formula	space group	functional	remark	net magnetic moment [μB per atom]
SrCaMg	P4/nmm	r2SCAN+rVV10	-	0.0
SnP2S6	R3, no. 146	vdW-DF-cx	-	0.0
Li2CdSnS4	Pmn21	HSE06+D3	-	0.0
Hf5BN4	Cmcm, no. 63	r2SCAN	-	0.0
Y5HgTe4	I4/m	r2SCAN+rVV10	-	0.0
La4Bi2O9	P1, no. 1	HSE06	-	0.0
Ta5Rh	C2/m, no. 12	r2SCAN+rVV10	-	0.0
Zr5Si2Bi	I4/mcm, no. 140	r2SCAN	-	0.0
Sr2LaO3	Immm, no. 71	r2SCAN	-	0.0
LaCoSi2	Cmcm, no. 63	r2SCAN	-	0.0
stannic sulfide	P2_1/c, no. 14	r2SCAN+rVV10	-	0.0
Co2ZrO6	P-31m, no. 162	r2SCAN	-	0.2
Mg3Ir2P2	Immm, no. 71	r2SCAN	-	0.0
Ag2AlBSe4	I-4, no. 82	r2SCAN	-	0.0
Mg2PbSiAs4	I-4	r2SCAN+rVV10	-	0.0
Sb3AsTe2	C2/c, no. 15	r2SCAN+rVV10	-	0.0
trinickel diarsenide	Ibam, no. 72	r2SCAN	-	0.0
Sr2Hf3O8	C2/m	r2SCAN	-	0.0
Hf2Ni2Si3	Cmcm, no. 63	r2SCAN	-	0.0
Sc2GeAs	P4/mmm, no. 123	r2SCAN	-	0.0
BaPdSn	Pnma, no. 62	r2SCAN	-	0.0
Dy6FeTe2	P-62m, no. 189	r2SCAN+rVV10	4f moments left out	0.1
Ba5Bi3F	Pnma, no. 62	r2SCAN+rVV10	-	0.0
CaHg2Cd	Fm-3m, no. 225	r2SCAN+rVV10	-	0.0
zinc aluminum sulfide	P-3m1, no. 164	HSE06+D3	-	0.0
ordered Mg0.4Cd0.2Zn0.4S	I-4m2, no. 119	r2SCAN+rVV10	-	0.0
Cu7Ga	Fm-3m, no. 225	r2SCAN	-	0.0
layered lithium niobite	-	r2SCANh	-	0.0
magnesium orthostannate	P-3m1, no. 164	r2SCAN	-	0.0
Co2ZnGa	I4/mmm, no. 139	r2SCAN	-	0.0
TaMo3	Immm, no. 71	r2SCAN	-	0.0
PbY2Si2Se8	Cc, no. 9	r2SCAN+rVV10	-	0.0